Simulation summary

1. Si-site B at the (131) twin boundary in the C54 phase of TiSi₂, one solute atom per 0.73 nm², with a the shortest axis and c the longest: RPBE (remark: not checked against measurements) solute binding energy at the most stable site relative to a substitutional site in bulk TiSi₂, negative if bound -0.92 eV